1. InGaZnO₄ [P2/m, monoclinic], W(In)–v(Ga) complex, Ga and Zn ordered in rows, charge +2, spin 1, on the In site with 6 O at a mean 2.19 Å, about C1 symmetry, nucleus: Zn with 4 O at 1.92 to 2.00 Å, 4.09 Å from the atom with the most spin: PBEsol on HSE06 geometries (remark: the sign means little, as η is near 1) zinc-67 nuclear quadrupole coupling constant (NQCC) -12.6 MHz
2. wurtzite ZnO [P6₃mc, hexagonal], Mg(Zn)–v(Zn) complex, charge -1, spin 1/2, about Cs symmetry, nucleus: Zn with 4 O at 1.93 to 2.00 Å, 2.0 Å from the atom with the most spin, mean of 2 alike: HSE06 zinc-67 nuclear quadrupole coupling constant (NQCC) 17.8 MHz, asymmetry parameter η 0.46, atomic spin population (Voronoi partitioning) 0.004 electrons, N_s↑ − N_s↓ in the atom's PAW sphere -0.005 electrons, l = 1 component of the spin population in the atom's PAW sphere -0.006 electrons, integrated d spin density inside the atomic PAW sphere 0.015 electrons